Calculated properties

PtTi (R-3m) by HSE06 hybrid DFT => calculated VBM–CBM gap 0.0 eV
Na2ScBiSe2S2 (P2/m, monoclinic) by HSE06 hybrid DFT => calculated VBM–CBM gap 2.4 eV
RbNaCdTe2 (Cm, monoclinic) by HSE06 hybrid DFT => calculated VBM–CBM gap 2.0 eV
La2Si2O7 (C2/m, monoclinic), at a pressure of 10 GPa by LC-ωPBE => calculated VBM–CBM gap 11.8 eV
Sc2Mn2Ga2C (C2/m), at 10 GPa by vdW-DF3-opt2 => calculated VBM–CBM gap 0.0 eV
Mg2Co2Ga3 (C2/m, monoclinic) by r2SCAN meta-GGA => calculated VBM–CBM gap 0.0 eV
InLuGe2O7 (C2/m, monoclinic) by HSE06 hybrid DFT => calculated VBM–CBM gap 4.7 eV
TaPtSe4 (P-3m1, trigonal), P-3m1 chemical order, 50% hetero-pairs by r2SCAN+D3(BJ) => calculated VBM–CBM gap 0.0 eV
Mn2AgSnSe4 (I-42m) by HSE06 hybrid DFT => calculated VBM–CBM gap 0.0 eV
MgCd2Hg2S5 (R3m), at 6 GPa by HSE06 hybrid DFT => calculated VBM–CBM gap 1.6 eV
C14H24Pb2 (C2/m, monoclinic) by HSE06+D3 => calculated VBM–CBM gap 5.5 eV
delta-AuSn, uniaxial strain ε = +0.75% along [0001] by LAK => calculated VBM–CBM gap 0.0 eV; vs observed: unstrained AuSn (B8_1, P63/mmc): band gap = 0 eV (a metal, no gap)
RuGa2 (Fddd) by optB86b-vdW (remark: doubtful: the gap is so narrow that the bands may be crossed or inverted) => calculated VBM–CBM gap 0.1 eV; vs observed: band gap = 0.42 eV
C6H6O7 (P212121, orthorhombic), at a pressure of 1 GPa by DD-r2SCANH => calculated VBM–CBM gap 8.9 eV
RbIn2TiCl6 (R3, rhombohedral), (0001)-plane biaxial strain: -1.5% by MS-B86bl => calculated VBM–CBM gap 0.0 eV
Mg4BiSe2Cl (I4/mmm) by PBEsol+D3 => calculated VBM–CBM gap 0.7 eV
LaInHgS3 (Cmcm, orthorhombic), uniaxial strain ε = -1% along [100] by HSE06 hybrid DFT => calculated VBM–CBM gap 1.3 eV
RbCdInCl6 (P312, trigonal) by AM05 => calculated VBM–CBM gap 3.6 eV
C34H26 (P-1) by rVV10 => calculated VBM–CBM gap 1.6 eV
HfZn (P4/nmm, tetragonal) by HSEsol => calculated VBM–CBM gap 0.0 eV
C9H5N (P-1, triclinic) by GW (G0W0 from r2SCAN) => calculated VBM–CBM gap 5.2 eV
Ag2BiGaSe4 (P-1, triclinic), P-1 atomic arrangement by DFT (PBEsol) (remark: doubtful: the cells may differ in a second way, such as a distortion that only some of them made, so their differences needn't come from the stated change) => calculated VBM–CBM gap 0.5 eV
Ga3SbAs2 (I-4m2, tetragonal) by DFT (PBEsol) => calculated VBM–CBM gap 0.0 eV
ordered ZnS0.25Se0.5Te0.25 (Pmm2, orthorhombic), at a pressure of 2 GPa by DFT-LDA => calculated VBM–CBM gap 0.9 eV